Computed values

At the DFT-r2SCAN level, ZrAgNi₄ (F-43m) shows a formation energy of -0.32 eV per atom. At the RPA@r2SCAN level, NiAs-type ScTe shows a formation energy of -1.28 eV per atom.